{"compound": "InAlP2 (P-4m2) with Zn on 3.12% of the Al sites (3.4×10²⁰ cm⁻³)", "system": "ordered alloy, periodic array of neutral dopants, at the undoped r2SCAN lattice, no spin-orbit coupling", "method": "TASK on r²SCAN geometries", "remark": "not checked against measurements", "dopant scattering potential for holes (rms matrix element times cell volume, between states 0.48 Å⁻¹ apart and 0.17 eV from the band edge) [eV Å³]": 150}
{"compound": "Al(111) (clean surface)", "system": "ordered monolayer of the thiol C6HF5S (R-SH → RS* + ½ H2, R = pentafluorophenyl), 3.63 molecules per nm², 2 per cell", "method": "BEEF-vdW on rev-vdW-DF2 geometries", "remark": "not checked against measurements; a thicker slab binds a little more weakly", "reaction energy per molecule (from the uncoated surface and the gas, negative if favourable) [eV]": -1.28}
{"compound": "monoclinic hafnium oxide", "space_group": "P21/c", "system": "Ca_Hf-F_O associate, charge 0, spin 1/2, on the O site with 3 Hf at a mean 2.08 Å, about C1 symmetry, nucleus: Hf with 7 O at 2.04 to 2.26 Å, 4.01 Å from the atom with the most spin", "method": "HSE", "remark": "this charge is never the stable one; the isotropic part lacks core polarization", "principal ¹⁷⁷Hf hyperfine value (smallest in size) [MHz]": 5.03, "principal ¹⁷⁷Hf hyperfine value (middle in size) [MHz]": 5.12, "principal ¹⁷⁷Hf hyperfine value (largest in size) [MHz]": 15.2}
{"compound": "aqueous acid attack by H3O⁺ on cluster-modeled GaAs (Ga(OH)2(H2O)-AsH2) with hydrolytic Ga-As bond rupture", "system": "4 further explicit waters, etchant at 1 mol/L, hydrolysis", "method": "PBE0-D3(BJ)/SMD//B3LYP-D4", "remark": "this method missed its lab check; includes the metal's uptake of water; the metal may hold too few waters", "Gibbs energy of the product complex relative to the separated reactants (25 °C) [kJ/mol]": 2.9}
{"compound": "fluorinated anatase TiO2(101) carrying 5.2 on-top (terminal) and 5.2 bridging F per square nanometre", "system": "etch step *TiF + HCl(g) → *TiF-Cl + H (on 1 O), where Cl is shared with Ti (HCl splitting its H-Cl bond), at a site with one Ti that starts bonded to O at 1.86, O at 1.93, O at 1.93, O at 1.96, O at 2.00 and F at 1.98 Å, 1.16 nm² cell", "method": "r²SCAN+rVV10", "zero-point correction to the activation barrier (from the adsorbed state) [eV]": -0.02, "zero-point correction to the transition-state energy (relative to the separated reactants) [eV]": 0.02, "zero-point correction to the adsorption energy before reaction [eV]": 0.03, "zero-point correction to the reaction energy (from the separated reactants to the product) [eV]": 0.18}
{"compound": "BiSbTe3", "space_group": "P2/m", "system": "interstitial W, an ordered alloy", "method": "r²SCAN+rVV10 with HSE06 band edges", "remark": "an unsure finite-size correction; a lower state may be missing; spin-orbit coupling matters here, and is left out; less sure for a partly filled d or f shell; this method missed its lab check", "transition level above valence band (+2/0) [eV]": 0.39, "transition level below conduction band (+2/0) [eV]": 0.21}
{"compound": "O vacancy with 2 N in place of 2 O beside it near the interface of amorphous SiO2 on amorphous InGaZnO4", "system": "1.6 Å into the amorphous SiO2 from interface 1", "method": "HSE", "remark": "one site in one model; a lower electronic state wasn't relaxed; includes a wider rearrangement of the stack; an unsure charge correction; this method missed its lab check", "transition level above valence band of amorphous InGaZnO4 (+6/+4) [eV]": 0.51, "transition level above valence band of amorphous InGaZnO4 (+4/+3) [eV]": 1.31}
{"compound": "breaking of the Si–N bond by an aqueous H2F3⁻ ion in a Si(OSiH3)(NH2)2-NHSiH3 cluster representing silicon oxynitride", "system": "3 further explicit waters, etchant at 1 mol/L, associative path", "method": "r²SCAN-D4/SMD//B3LYP-D4", "remark": "this method missed its lab check", "Gibbs energy of the reactant complex relative to the separated reactants (25 °C) [kJ/mol]": 7.3, "Gibbs energy of the first transition state relative to the separated reactants (Si-F forms, 25 °C) [kJ/mol]": 22.4, "Gibbs energy of the first intermediate relative to the separated reactants (adduct, 25 °C) [kJ/mol]": -44.8, "Gibbs energy of the second transition state relative to the separated reactants (H transfer, 25 °C) [kJ/mol]": -38.9, "Gibbs energy of the second intermediate relative to the separated reactants (adduct, 25 °C) [kJ/mol]": -55.7, "Gibbs energy of the third transition state relative to the separated reactants (Si-F forms, 25 °C) [kJ/mol]": -18.6}
{"compound": "the reaction Ru(Me-amd)2(CO)2* → Ru(CH3NC(CH3)NCH2)(Me-amd)(CO)2* + H* on Ru(10-15) precovered with 5.9 Al per nm²", "system": "1.69 nm² cell, Me-amd: N,N'-dimethylacetamidinate", "method": "rev-vdW-DF2", "C-H distance in the transition state (breaking bond) [Å]": 1.52, "magnitude of the transition state's imaginary frequency (rigid slab) [cm-1]": 981, "net Bader charge on the adsorbate in the transition state [e]": -2.04, "zero-point correction to the forward barrier [eV]": -0.19}
{"compound": "V adatom on a free-standing h-BN monolayer with a 21.8° 5-7 grain boundary with N-N bonds", "system": "where it lands from above, in a periodic sheet of 96 atoms", "method": "r²SCAN+rVV10", "remark": "the cell has a second, opposite boundary", "highest filled level relative to the vacuum (on the atom's side) [eV]": -3.17, "lowest empty level relative to the vacuum (on the atom's side) [eV]": -2.13}
{"compound": "gas-phase dissociative electron attachment e⁻ + Ta(CH2SiMe3)Cl4 → TaCl4 + CH2SiMe3⁻", "method": "B2GP-PLYP-D3(BJ)//ωB97X-D3(BJ)", "remark": "not checked against measurements", "thermochemical threshold energy at 0 K [eV]": 1.98}
{"compound": "HZO", "space_group": "Pc", "system": "Ta_Hf center, net spin 0 μB at charge -3 and 1 μB at charge -4", "method": "r²SCAN", "remark": "one charge would lose its carrier to a band; from an extrapolated curve; such barriers missed their lab check, and real ones can be far lower", "classical capture barrier from the configuration-coordinate curves (electron capture at charge -3) [eV]": 0.34, "Marcus capture barrier (electron capture at charge -3) [eV]": 0.32}
{"compound": "monoclinic zirconia", "space_group": "P21/c", "system": "Hf_Zr-N_O associate, charge 0, spin 1/2, on the O site with 3 Zr at a mean 2.09 Å, about C1 symmetry, nucleus: Zr with 6 O at 2.07 to 2.28 Å and 1 N at 2.12 Å, 2.12 Å from the atom with the most spin", "method": "r²SCAN on HSE06 geometries", "remark": "this charge is never the stable one", "quadrupole coupling eQVzz/h of ⁹¹Zr [MHz]": -22.0, "net spin on the atom (in its Voronoi cell) [electrons]": 0.002}
{"compound": "the reaction (CH3)2NNH2* → CH3N(CH2)NH2* + H* on Rh(111) precovered with 1.9 (MeCp) per nm²", "system": "1.57 nm² cell", "method": "harmonic transition-state theory on r²SCAN+rVV10//rev-vdW-DF2", "remark": "the same calculation in rev-vdW-DF2 missed its lab check on clean surfaces' barriers; the slab's lower magnetic state isn't used; may be too fast, as any rise to the separated fragments isn't counted", "log10 of the forward rate constant in s⁻¹ (200 °C)": 6.6, "log10 of the forward rate constant in s⁻¹ (300 °C)": 7.7, "log10 of the forward rate constant in s⁻¹ (400 °C)": 8.4}
{"compound": "Mg,Mo-codoped polar orthorhombic ZrO2 (Pca2₁) with 6.25% Mg and 6.25% Mo on the cation sites", "system": "stress-free, one quasi-random Zr28Mg2Mo2O64 cell, lowest unconstrained path found for polarization reversal in 32 formula units", "method": "r²SCAN+rVV10", "remark": "not checked against measurements; the saddle is unconfirmed", "switching barrier [meV per formula unit]": 17.7}
{"compound": "ZrO2 in the tetragonal P42/nmc structure with Eu replacing 6.25% of the cations, charge-balanced by vacancies on 1.56% of the O sites", "system": "stress-free, one quasi-random Zr30Eu2O63 cell", "method": "LDA", "remark": "the same calculation in r2SCAN+rVV10 missed its lab check", "energy relative to the polar Pca21 phase [meV per formula unit]": -22.3}
{"compound": "clean (2×2) adatom-reconstructed Si(111) surface, with rest atoms, after uptake of 1.3 Cl atoms/nm²", "system": "reaction Cl(g) → Cl(surface), 1.53 nm² cell", "method": "r²SCAN+rVV10", "remark": "this method missed its lab check on metals", "mean reaction energy (from zero up to this coverage) [eV]": -4.09}
{"compound": "O-covered ZrN(100) at a coverage of 19.1 O atoms/nm², starting from the clean surface", "system": "reaction 1/2 O2(g) → O(surface), 0.84 nm² cell", "method": "rev-vdW-DF2//r²SCAN+rVV10", "remark": "not checked against measurements; a rebuilt layer, which a real surface needn't reach; the slab may be too thin", "mean reaction energy (from zero up to this coverage) [eV]": -3.41, "mean reaction energy (from 14.3 per nm² up to this coverage) [eV]": -2.91}
{"compound": "interstitial-type O defect near the interface of an orthorhombic Hf0.5Zr0.5O2(100) layer on non-crystalline SiO2", "system": "0.4 Å into the orthorhombic Hf0.5Zr0.5O2 from interface 1, bonded to 1 Hf + 2 O at charge +2, bonded to 1 Hf + 1 Si + 1 Zr at charge -2", "method": "HSE", "remark": "one site in one model; the defect moves or rebonds away from this site; this method missed its lab check", "transition level above valence band of orthorhombic Hf0.5Zr0.5O2 (0/-2) [eV]": 2.06, "transition level below conduction band of orthorhombic Hf0.5Zr0.5O2 (0/-2) [eV]": 3.51, "transition level above valence band of amorphous SiO2 (0/-2) [eV]": 2.63, "transition level below conduction band of amorphous SiO2 (0/-2) [eV]": 4.84}
{"compound": "hydroxylated α-cristobalite SiO2(101) with 4.9 single silanols per nm²", "system": "reaction O-GaEt2* → O-Ga(CH2CH2)* + C2H6 (hydrogen transfer between ligands; following O-H* + GaEt3 → O-GaEt2* + C2H6; the grafted Ga is bonded to one O and one OH of the surface), 1.63 nm² cell", "method": "r²SCAN+rVV10", "zero-point correction to the reaction energy (to the separated products) [eV]": -0.10}
{"compound": "aqueous conversion of [Zn(H2PO4)3(H2O)3]⁻ (octahedral, singlet, ligand bound by 2 phosphoryl O and 1 phosphoryl OH, protonated at coordinated phosphoryl O and phosphoryl O ×5) to [Zn(H2PO4)3(H2O)]⁻ (tetrahedral, singlet, ligand bound by 3 phosphoryl O, protonated at phosphoryl O ×6)", "system": "balanced by liquid water; ligand, in any protonation state: phosphate", "method": "ωB97M-V/SMD//B3LYP-D4 with no outer waters", "remark": "not checked against measurements", "standard Gibbs energy change at 25 °C [kJ/mol]": -11.0}
{"compound": "Ru2Al3", "space_group": "I4/mmm", "system": "C trapped at a vacancy of Ru, C next to 4 Ru and 1 Al, one Al atom moved from its own site to a site of Ru", "method": "r²SCAN", "Bader charge of C [e]": -1.03, "Bader volume of C [Å³]": 10.3}
{"compound": "2H-tungsten disulfide", "space_group": "P63/mmc", "system": "Cl_S-H_i associate, 2H polytype, at the measured lattice, charge 0, Cs symmetry, local vibrational mode: the 3rd highest of 6, a bend or wag of H across its bonds to W and Cl", "method": "GGA-PBEsol", "harmonic wavenumber [cm-1]": 597}
{"compound": "Mo3Al", "space_group": "Pm-3n", "system": "Va_Mo[0] center, rich limits set by the pure elements or spontaneous vacancies, ignoring other compounds", "method": "optB86b-vdW on r²SCAN geometries", "remark": "not checked against measurements", "formation energy (Mo-rich) [eV]": 3.20, "formation energy (Al-rich) [eV]": 2.90}
{"compound": "the aqueous cleavage of the Si-C bond of SiF3-C2H5 (a cluster model of a low-k film, as made or after a plasma) by water", "system": "3 further explicit waters, in pure water, associative path", "method": "ωB97M-V/C-PCM//B3LYP-D4", "remark": "this method missed its lab check", "Gibbs energy of the reactant complex relative to the separated reactants (25 °C) [kJ/mol]": 30.6, "Gibbs energy of the intermediate relative to the separated reactants (adduct, 25 °C) [kJ/mol]": 37.6, "Gibbs energy of the second transition state relative to the separated reactants (Si-C breaks and 2 H transfers, 25 °C) [kJ/mol]": 156.5, "Gibbs energy of the product complex relative to the separated reactants (25 °C) [kJ/mol]": -64.1}
{"compound": "Si (Fd-3m) with Se on 0.781% of the Si sites (3.9×10²⁰ cm⁻³)", "system": "periodic array of neutral dopants, at the undoped r2SCAN lattice, site symmetry -43m", "method": "r²SCAN", "remark": "not checked against measurements", "mean nearest-neighbor distance of Se [Å]": 2.540, "displacement of Se from the lattice site [Å]": 0.00, "mean nearest-neighbor distance of the replaced atom in the undoped host [Å]": 2.357}
{"compound": "TiSi2", "space_group": "Fddd", "system": "randomly placed Re atoms on Ti sites, 2.9 per 100 lattice sites, or 9% of the Ti sites", "method": "GGA-PBEsol", "density of states at the Fermi level [states/(eV atom)]": 0.27}
{"compound": "TaC", "space_group": "Fm-3m", "system": "dissolved Na, rich limits set by the pure elements or spontaneous vacancies, ignoring other compounds", "method": "optB86b-vdW on r²SCAN geometries", "remark": "the same calculation in r2SCAN missed its lab check", "equilibrium activation energy of diffusion by Ta vacancies, from its most stable site (Ta-rich) [eV]": 8.58, "equilibrium activation energy of diffusion by Ta vacancies, from its most stable site (C-rich) [eV]": 7.99}
{"compound": "sapphire (alumina)", "system": "Mo_Al center, net spin 2 μB at charge +1 and 3 μB at charge 0", "method": "r²SCAN", "remark": "this method missed its lab check", "transition level above valence band (+1/0) [eV]": 2.74, "transition level below conduction band (+1/0) [eV]": 4.41}
{"compound": "SiH4* dissociation to SiH3* + H* on the (10-12) face of Si-terminated TaSi2 carrying 3.9 N(CH3)2 per nm²", "system": "1.53 nm² cell", "method": "RPBE//rev-vdW-DF2", "remark": "the layer rearranges into a higher form than its reference, and a lower one may exist", "energy of the transition state relative to the gas-phase reactant [eV]": 0.65, "energy of the transition state less that on the clean surface, both relative to the gas [eV]": 0.77}
{"compound": "a shorted capacitor of polar (Pca21) Hf0.5Zr0.5O2 (001) between Mo(110) electrodes", "system": "8 cation planes thick, ordered alloy, bcc Mo strained to fit the film, abrupt single-domain model, polarization counted from cubic fluorite, polarized from bottom to top, with one added H atom between cation planes 7 and 8 from the bottom, one per 79 Å², neutral cell, planes counted from the interface that the polarization points away from", "method": "r²SCAN+rVV10", "remark": "not checked against measurements", "density of states at the Fermi level in cation plane 1 [per eV per cation]": 0.095, "density of states at the Fermi level in cation plane 2 [per eV per cation]": 0.0052, "density of states at the Fermi level in cation plane 3 [per eV per cation]": 0.00027, "density of states at the Fermi level in cation plane 4 [per eV per cation]": 2.3e-05, "density of states at the Fermi level in cation plane 5 [per eV per cation]": 4.4e-05, "density of states at the Fermi level in cation plane 6 [per eV per cation]": 0.00061}
{"compound": "an O vacancy with added NH near the interface of amorphous HfO2 on amorphous SiO2", "system": "1.2 Å into the amorphous HfO2 from interface 1", "method": "HSE", "remark": "one site in one model; a metastable level; the passivant doesn't stay bonded at the defect; the defect moves or rebonds away from this site; includes a wider rearrangement of the stack; an unsure charge correction; its depth differs with its charge; this method missed its lab check", "transition level above valence band of amorphous HfO2 (+5/+4) [eV]": 2.47}